RhAsS (P2_13) by PET-OMat-S (machine-learned potential) -> volume per atom 16.5 Å^3/atom
InAl4As4Sb (Imm2) by PBEsol -> volume per atom 25.0 Å^3/atom